Computed values

We ran r2SCAN on BaSnN2 [I-42d] and found that its lowest optical phonon at the zone centre (negative if imaginary) is 98.08 cm⁻¹.
When BiIrTi$_6$ [Pm$\bar{3}$, No. 200] (+1.5% (001) biaxial strain, out-of-plane dimension fixed) is calculated with PBEsol, the lowest optical phonon at the zone centre (negative if imaginary) is 90.09 cm⁻¹.
When Ga$_3$Co$_2$Ru [P4/mmm, No. 123] is calculated with HSE06, the lowest optical phonon at the zone centre (negative if imaginary) is 107.8 cm⁻¹.
We ran HSE06 on YIn2S3 [P-3m1] (on the lattice of YSc2S3) and found that its lowest optical phonon at the zone centre (negative if imaginary) is 100.3 cm⁻¹.
We ran r2SCAN on ZnAlSbTe [R3m] (-2% uniaxial strain along [1-100]) and found that its lowest optical phonon at the zone centre (negative if imaginary) is 47.45 cm⁻¹, its mean electronic relative permittivity is 9.045 and its long-wavelength refractive index (mean over directions) is 3.007.
We ran PET-MAD-S 1.6 (machine-learned potential) on LaZr2Ir2 [I4/mmm] (at 2 GPa) and found that its lowest optical phonon at the zone centre (negative if imaginary) is 62.39 cm⁻¹.
We ran PET-OMat-S (machine-learned potential) on ordered Cs$_2$MgSn$_{0.5}$Si$_{0.5}$ [Amm2, No. 38] and found that its lowest optical phonon at the zone centre (negative if imaginary) is 31.37 cm⁻¹.
When KTlSr2Br6 [R3] is calculated with PBEsol, the lowest optical phonon at the zone centre (negative if imaginary) is 35.51 cm⁻¹, the mean electronic relative permittivity is 3.142, the long-wavelength refractive index (mean over directions) is 1.772 and the birefringence (extraordinary less ordinary index) is -0.025.